First-principles data

3R β-CuSCN (R3m) / r2SCAN meta-GGA / mean phonon frequency (Cu): 123 cm-1 / mean phonon frequency (C): 723 cm-1 / mean phonon frequency (N): 557 cm-1 / mean phonon frequency (S): 297 cm-1
PbFeO(BO3) (Pnma) / r²SCAN+U / mean phonon frequency (Pb): 87 cm-1 / mean phonon frequency (Fe): 244 cm-1 / mean phonon frequency (B): 878 cm-1 / mean phonon frequency (O): 470 cm-1
CaMg2CrN4 (Pmn2_1, No. 31) / r2SCAN meta-GGA / mean phonon frequency (Ca): 216 cm-1 / mean phonon frequency (Mg): 317 cm-1 / mean phonon frequency (Cr): 410 cm-1 / mean phonon frequency (N): 519 cm-1
nickelaustinite CaNi(AsO4)(OH) / r²SCAN+U / mean phonon frequency (Ca): 199 cm-1 / mean phonon frequency (Ni): 226 cm-1 / mean phonon frequency (H): 1723 cm-1 / mean phonon frequency (As): 329 cm-1 / mean phonon frequency (O): 458 cm-1